interstitial H₂ in a-InGaZnO₄ (cooling rate 3 K/ps), mean over near-void sites | HSE06 + transition-state theory with r2SCAN prefactors (remark: a learned potential made the glass; not checked against measurements) | log10 rate of the lowest-barrier H₂ diffusion hop, in s⁻¹, charge state 0, T = 100 °C -0.1 | log10 rate of the lowest-barrier H₂ diffusion hop, in s⁻¹, charge state 0, T = 250 °C 3.5 | log10 rate of the lowest-barrier H₂ diffusion hop, in s⁻¹, charge state 0, T = 400 °C 5.5